Simulation summary

formula & space group & functional & remark & result \\
\hline
VAlCl₆ & R3̄ & AM05 & - & electronic density of states near the Fermi level (within about 0.4 eV) 0.468 states/eV per atom; spin polarisation near the Fermi level 100 %; highest spin magnetic moment among all atomic sites 1.744 μB \\
FeN & I4/mmm & SCAN+rVV10 & - & electronic density of states near the Fermi level (within about 0.4 eV) 0.769 states/eV per atom; highest spin magnetic moment among all atomic sites 3.201 μB \\
AuPt₄ & I4/m & HISS & doubtful: it relaxed to a cell whose proportions differ from the given one's by over 8% & electronic density of states near the Fermi level (within about 0.4 eV) 0.515 states/eV per atom \\
GaBAsSb & P3m1 & GGA-PBEsol & doubtful & electronic density of states near the Fermi level (within about 0.4 eV) 0.162 states/eV per atom \\
Ti₅NbC₆ & P3̄m1 & HISS & - & electronic density of states near the Fermi level (within about 0.4 eV) 0.140 states/eV per atom \\
PtAlGe & F-43m & HSE06 hybrid DFT & doubtful & electronic density of states near the Fermi level (within about 0.4 eV) 0.355 states/eV per atom \\
InNi₄Sc & Cmmm & WC & - & electronic density of states near the Fermi level (within about 0.4 eV) 0.854 states/eV per atom \\
Cr3ReFe2Al2 & Fmmm & optB88-vdW & - & electronic density of states near the Fermi level (within about 0.4 eV) 0.960 states/eV per atom \\